Computed values

As measured, YScO3 (amorphous) has a band gap of 6.0 eV (film). With DFT-HSE06, we obtain for a substitutional niobium impurity at the yttrium site in perovskite yttrium orthoscandate (doped with 25% niobium) a calculated widest gap in the density of states around E_F of 3.240 eV, a calculated HOMO-LUMO energy gap ΔE_HL of 2.047 eV and a total spin moment per cell of 2 Bohr magnetons. Calculations on a neutral cadmium vacancy in tetragonal MgCdHgTe₃ [P-4m2, No. 115] (24-atom simulation cell) with DFT-PBEsol yield a calculated widest gap in the density of states around E_F of 0.577 eV and a calculated HOMO-LUMO energy gap ΔE_HL of 0.000 eV. With optPBE-vdW, we obtain for orthorhombic SrZnGa₂ (0 0 1) [Cmcm, No. 63] (13.4 Å thick) (remark: doubtful: it includes the strain energy of another functional's geometry) a surface energy per unit area of 0.49 J m-2. With DFT-PBEsol, we obtain for monoclinic Li₃SbNi₂O₆ (0 1 0) [C2/m, No. 12] (4.5 Å thick) a total magnetic moment per atom of 0.33 μB per atom.